- aluminum orthovanadate (space group No. 216), at p = 1.5 GPa: LDA+U V/N 20.7 Å³/atom
- ordered Hf0.5Ti1.5SiC3 (space group No. 156): hybrid DFT (HSE06) V/N 12.5 Å³/atom